Calculated properties

r²SCAN predicts that Sr₂PtAu₃Ga₄ in P-4m2 has an average QTAIM charge of Sr of 1.45 e, an average QTAIM charge of Pt of -1.05 e, an average QTAIM charge of Au of -1.12 e and an average QTAIM charge of Ga of 0.38 e.